Computed values

At the r2SCAN+rVV10 level, Rb2K2HgAs2 (space group R-3m) shows an energy above the convex hull of 4 meV per atom, a cohesive energy of 2.02 eV per atom, a ρ_calc of 3.60 g/cc and a DFT+SOC formation energy of -0.550 eV per atom. At the r²SCAN level, Ba2Si (space group Fm-3m) shows a valence-band separation E_v1 − E_v2 of 0.00 eV. At the r²SCAN level, Sr2CuRh3O8 (space group Cm) shows a minimum Cu–O interatomic distance of 1.89 Å, a minimum Rh–O interatomic distance of 1.99 Å and a minimum Sr–O interatomic distance of 2.34 Å. According to r²SCAN, ScCo2Al (space group Pmma) has a distance between nearest cobalt atoms of 2.33 Å, a minimum Co–Al interatomic distance of 2.52 Å and a minimum Sc–Co interatomic distance of 2.64 Å. According to r2SCAN+rVV10, Rb3ClF2 (space group Immm) has a m_e* of 0.49 m0. According to HSE, Zn2Mn2Nb2O9 (space group P-3c1) has a largest unsigned sphere-projected magnetic moment among manganese sites of 4.20 Bohr magnetons. According to r2SCAN+U, BaInMoF6 (space group P-3) has a 4d orbital population per Mo atom (occupied states) of 3.9, a molybdenum 4d band centre (filled states only, valence band top at zero) of -2.69 eV, a 2p orbital population per F atom (occupied states) of 5.7 and a fluorine 2p band centre (filled states only, valence band top at zero) of -4.47 eV. At the r2SCAN+U+rVV10 level, KCaMnCl5 (space group C2/c) shows a hole mass 8° off the a-axis of 1.9 m0, a b-axis hole effective mass of 3.9 m0 and a valence-band hole effective mass at an angle of 8° to the reciprocal axis c* of 4.4 m0. According to r²SCAN, Rb3NaCu2F9 (space group P-3m1) has a m_e* of 24.00 m0. According to r2SCAN shifted to the HSE06 gap, PbIn2S4 (space group Pnma) has a zero-frequency electronic refractive index of 2.94, an electronic dielectric constant of 8.66, a refractive index at 589 nm of 3.30, a birefringence Δn at long wavelengths of 0.016, a birefringence value (Δn) at λ = 589 nm of 0.056 and a threshold energy for direct absorption of 1 per micrometer of 2.52 eV. At the r²SCAN level, Ca2LaCu2Al7 (space group R-3m) shows a lightness (L*) of 82, an a* (CIELAB colour) of -1, a b* of 3 and a CIELAB chroma C* of 3. At the r2SCAN+rVV10 level, VSbTe4 (space group C2/m) shows a resistivity × MFP, worst axis of 65.5 ×10⁻¹⁶ Ω m² and a current spin polarization of -37 %.